Calculated properties

TiNiSi-type LaPtSn in #62 | r2SCAN | rms displacement at 298 K (La, a) 0.089 Å | rms displacement at 298 K (La, b) 0.099 Å | rms displacement at 298 K (La, c) 0.094 Å | rms displacement at 298 K (Pt, a) 0.107 Å | rms displacement at 298 K (Pt, b) 0.089 Å | rms displacement at 298 K (Pt, c) 0.092 Å
orthorhombic K2CuNbS4 in #70 | r2SCAN+rVV10 | rms displacement at 298 K (Nb, a) 0.090 Å | rms displacement at 298 K (Nb, b) 0.116 Å | rms displacement at 298 K (Nb, c) 0.118 Å | rms displacement at 298 K (S, a) 0.124 Å | rms displacement at 298 K (S, b) 0.152 Å | rms displacement at 298 K (S, c) 0.152 Å
hexagonal CaGa2As2 in #194 | r2SCAN | rms displacement at 298 K (Ca, c) 0.106 Å | rms displacement at 298 K (Ca, perpendicular to c) 0.097 Å | rms displacement at 298 K (Ga, c) 0.093 Å | rms displacement at 298 K (Ga, perpendicular to c) 0.095 Å | rms displacement at 298 K (As, c) 0.093 Å | rms displacement at 298 K (As, perpendicular to c) 0.085 Å
rhombohedral Ba3Bi(BO3)3 in #148 | r2SCAN | rms displacement at 298 K (O, c) 0.111 Å | rms displacement at 298 K (O, perpendicular to c) 0.128 Å
orthorhombic Ag2GaSbS4 in #31 | r2SCAN | rms displacement at 298 K (Sb, a) 0.125 Å | rms displacement at 298 K (Sb, b) 0.124 Å | rms displacement at 298 K (Sb, c) 0.128 Å | rms displacement at 298 K (S, a) 0.116 Å | rms displacement at 298 K (S, b) 0.127 Å | rms displacement at 298 K (S, c) 0.129 Å
SrAl2Si2 in P-3m1 | r2SCAN | rms displacement at 298 K (Sr, c) 0.093 Å | rms displacement at 298 K (Sr, perpendicular to c) 0.091 Å | rms displacement at 298 K (Al, c) 0.091 Å | rms displacement at 298 K (Al, perpendicular to c) 0.088 Å | rms displacement at 298 K (Si, c) 0.085 Å | rms displacement at 298 K (Si, perpendicular to c) 0.083 Å
orthorhombic CaMg2Se3 in #71 | r2SCAN | rms displacement at 298 K (Se, a) 0.092 Å | rms displacement at 298 K (Se, b) 0.096 Å | rms displacement at 298 K (Se, c) 0.090 Å
tetragonal Ag2BeSnSe4 in #82 | r2SCAN+rVV10 | rms displacement at 298 K (Se, c) 0.139 Å | rms displacement at 298 K (Se, perpendicular to c) 0.122 Å
tetragonal Ba4SnP4 in #137 | r2SCAN+rVV10 | rms displacement at 298 K (Ba, c) 0.127 Å | rms displacement at 298 K (Ba, perpendicular to c) 0.113 Å | rms displacement at 298 K (Sn, c) 0.092 Å | rms displacement at 298 K (Sn, perpendicular to c) 0.102 Å | rms displacement at 298 K (P, c) 0.129 Å | rms displacement at 298 K (P, perpendicular to c) 0.112 Å
orthorhombic Ba3AlSb3 in #64 | r2SCAN+rVV10 | rms displacement at 298 K (Ba, a) 0.122 Å | rms displacement at 298 K (Ba, b) 0.120 Å | rms displacement at 298 K (Ba, c) 0.117 Å | rms displacement at 298 K (Al, a) 0.109 Å | rms displacement at 298 K (Al, b) 0.106 Å | rms displacement at 298 K (Al, c) 0.108 Å
orthorhombic ScSbO4 in #65 | r2SCAN | rms displacement at 298 K (O, a) 0.073 Å | rms displacement at 298 K (O, b) 0.081 Å | rms displacement at 298 K (O, c) 0.064 Å
Rb3K3HgF8 in R-3m | r2SCAN | rms displacement at 298 K (Rb, c) 0.127 Å | rms displacement at 298 K (Rb, perpendicular to c) 0.151 Å | rms displacement at 298 K (K, c) 0.149 Å | rms displacement at 298 K (K, perpendicular to c) 0.133 Å | rms displacement at 298 K (Hg, c) 0.120 Å | rms displacement at 298 K (Hg, perpendicular to c) 0.120 Å
rhombohedral Ca3PtO6 in #148 | r2SCAN | rms displacement at 298 K (Ca, c) 0.089 Å | rms displacement at 298 K (Ca, perpendicular to c) 0.079 Å | rms displacement at 298 K (Pt, c) 0.067 Å | rms displacement at 298 K (Pt, perpendicular to c) 0.060 Å | rms displacement at 298 K (O, c) 0.093 Å | rms displacement at 298 K (O, perpendicular to c) 0.086 Å
rhombohedral Mg2NbMoO6 in #146 | r2SCAN+U | rms displacement at 298 K (O, c) 0.077 Å | rms displacement at 298 K (O, perpendicular to c) 0.071 Å
orthorhombic Y2CuInS4 in #63 | r2SCAN | rms displacement at 298 K (In, a) 0.166 Å | rms displacement at 298 K (In, b) 0.156 Å | rms displacement at 298 K (In, c) 0.254 Å | rms displacement at 298 K (S, a) 0.089 Å | rms displacement at 298 K (S, b) 0.100 Å | rms displacement at 298 K (S, c) 0.110 Å
monoclinic LiHoP4O12 in #15 | r2SCAN | rms displacement at 298 K (Li, a) 0.119 Å | rms displacement at 298 K (Li, b) 0.102 Å | rms displacement at 298 K (Li, c) 0.116 Å | rms displacement at 298 K (Ho, a) 0.074 Å | rms displacement at 298 K (Ho, b) 0.074 Å | rms displacement at 298 K (Ho, c) 0.073 Å